First-principles data

Compound & Symmetry & Method & Volume per atom [Å3/atom] \\
\hline
AuSn$_4$P$_2$ & C2/m & r2SCAN+rVV10 & 24 \\
TiCuSiP & P4/nmm & r2SCAN & 14 \\
Li$_6$Ag$_5$Zn & C2/m & r2SCAN & 15 \\
TiCoPd$_2$ & P4/mmm & r2SCAN & 14 \\
RhPtGe$_2$ & Pmc2$_1$ & r2SCAN & 16 \\
Be$_2$Am$_2$SiO$_7$ & P$\bar{4}$2$_1$m & r2SCAN & 11 \\
Mg$_2$Ga$_3$Al$_3$ & Pmmm & r2SCAN & 17 \\
K2CeYTe4 & P2/m & r2SCAN+rVV10 & 36 \\
CuAg$_7$Zn$_4$ & P$\bar{1}$ & r2SCAN & 16 \\
InH$_3$Br$_6$ & R$\bar{3}$ & r2SCAN+rVV10 & 26 \\
RbTlNpTe$_3$ & P2$_1$/m & r2SCAN+rVV10 & 37 \\
LiAuO$_2$ & I4$_1$22 & r2SCAN & 12 \\
Ba$_3$Pd$_8$Pt & R$\bar{3}$m & r2SCAN & 20 \\
FrSrAsO$_4$ & P2$_1$/m & r2SCAN & 21 \\
La2NiPd3Sb4 & P-4m2 & r2SCAN & 22 \\
LaPdAl6 & P4/mmm & r2SCAN & 20 \\
C$_{21}$H$_{10}$BrClMnNO$_4$ & P$\bar{1}$ & r2SCAN+rVV10 & 12 \\
Cs$_4$K$_2$Cd$_2$O & C2/m & r2SCAN & 49 \\
Pt7Al2Sn & I4/mmm & r2SCAN & 16 \\
YPdSi$_3$ & I4mm & r2SCAN & 17 \\
Hf$_2$Fe$_2$Ge$_2$C & C2/m & r2SCAN & 14 \\
Sr3Ag2Ge3 & Cmcm & r2SCAN & 26 \\
RbEuCr2O8 & C2/m & r2SCAN & 18 \\
RbAgCdS$_2$ & Cmme & r2SCAN+rVV10 & 26 \\